DFT results

r2SCAN+rVV10 gives the reaction Co(C5H5)(CO)* → Co(C5H5)* + CO* (further dissociation; following CoCp(CO)2 → Co(C5H5)(CO)* + CO*; the grafted Co is bonded to three Mo of the surface) on Mo(110) surface, no adsorbates or surface termination groups (A = 1.12 nm² per surface cell) a TS bond length of the Co–C bond that is cleaved of 2.62 Å and a lower-bound estimate of the transition structure's imaginary frequency of 117 cm^-1.